First-principles data

We ran r²SCAN on Sn2CdMgPbS5 (space group Amm2, #38) (remark: doubtful: it includes the strain energy of another functional's geometry) and found that its total energy with respect to the I4mm configuration with 40% unlike-atom pairs is -1.861 meV atom⁻¹.